DFT results

Task: estimate the r²SCANh result for CsBeSiH5 [No. 12].
Answer: calculated smallest direct gap 4.25 eV, ρ 2.01 g/cm^3 and formation energy ΔEcp relative to the most competing phases 15 meV atom⁻¹

Q: What does r²SCAN give for LaDy5Al6O18(010) surface [No. 26]?
A: The γ_surf is 1.78 J m-2.